According to r2SCAN+rVV10 with HSE06 band edges, N_S in ordered CdSe0.2S0.8 (space group R3m) (site 3a at 0 0 0.25, in the growth that favours it most) (remark: further charges may be stable) has a formation energy with the Fermi level at midgap of 2.90 eV. According to r2SCAN with HSE06 band edges, N_Ga in ordered In0.25Ga0.75N (space group P3m1) (site 1b at 1/3 2/3 0.74, in equilibrium with the phases into which the crystal would decompose) (remark: further charges may be stable) has a formation energy with the Fermi level at midgap of 5.78 eV. According to r2SCAN+rVV10 with HSE06 band edges, F_O in tetragonal BiClO (in the growth that favours it most) has a formation energy with the Fermi level at midgap of -0.74 eV. According to r2SCAN with HSE06 band edges, Ba_i in BaF10Ti2 (space group C2/c) (in the growth that favours it most) (remark: further charges may be stable) has a formation energy with the Fermi level at midgap of -0.22 eV.